compound	space group	theory	result
CuZr2Si2	C2/m	the RPA on formation and cohesion (on r²SCAN's orbitals)	cohesive energy by the RPA 5.57 eV per atom
BeSrF4	P2_1/c	the RPA on formation and cohesion (on r²SCAN's orbitals)	cohesive energy by the RPA 5.15 eV per atom; formation energy by the RPA -3.88 eV per atom